Computed values

Task: estimate the DFT (LDA) result for delafossite cuprous aluminate [#166] (under biaxial strain of -1.2% in the (0001) plane).
Answer: energy relative to the unstrained cell 3.273 meV/atom and mean in-plane stress, positive in tension -4.660 GPa

Q: What does GFN1-xTB (tight binding) give for wurtzite GaAs [P63mc] (+2.4% biaxial strain in the (0001) plane)?
A: The energy relative to the unstrained cell is 10.11 meV/atom and the mean in-plane stress, positive in tension is 2.689 GPa.

Task: estimate the PET-OMAD-S+D3(BJ) (machine-learned potential) result for GaInPSb [#25] (under biaxial strain of -0.8% in the (001) plane).
Answer: energy relative to the unstrained cell 0.761 meV/atom and mean in-plane stress, positive in tension -0.597 GPa

Task: estimate the r2SCAN+rVV10 result for WSTe [#160] (under biaxial strain of +0.5% in the (0001) plane).
Answer: energy relative to the unstrained cell 0.706 meV/atom and mean in-plane stress, positive in tension 1.085 GPa